First-principles data

When a free-standing 2D crystal of WMo2S4Se2 is calculated with rSCAN, the ionisation energy is 5.9 eV.